Ru(0001)-p(2×2)-O (θ = 1/4, hcp sites), surface Ru atom (bonded to O and 9 Ru, and to C and Cr of the adsorbate; 1.0 Å below the adsorbate-free surface's top heavy atom; one of 2 alike) beside reacted Cr(CO)6 (split into C5CrO5 (on Ru) and CO (on Ru)), 0.99 nm⁻² coverage | PBEsol ΔSCF on r2SCAN+rVV10 geometries (remark: its lab check passed, but had no case like this; other products may be lower) | binding energy of the Ru 3d5/2 photoemission line (zero at the Fermi level, calibrated using one measured line): 280.08 eV | Ru 3d5/2 relative binding energy (substrate line set to zero): 0.08 eV